Simulation summary

Crystal; System; Method; Remark; Harmonic wavenumber of the lowest mode in the band [1/cm]; Highest harmonic frequency in the band [1/cm]
amorphous SiO2 with 4.1 OH per nm²; "band of the rock of CH3 bonded to N (the 3rd highest in wavenumber of 3 such; 2 modes per cell) at the reacting site before the step O-H* + (O)2Hf(C5H5)(NMe2)* → (O)3Hf(C5H5)* + HNMe2 (earlier: HfCp(NMe2)3 binds at O-H and loses NMe2 as HNMe2, then the grafted group loses NMe2 as HNMe2 to another O-H), 1.5 nm² cell"; r²SCAN+rVV10; "such values missed their lab check in r2SCAN+rVV10; one small patch, and a learned potential made the glass"; 1077; 1090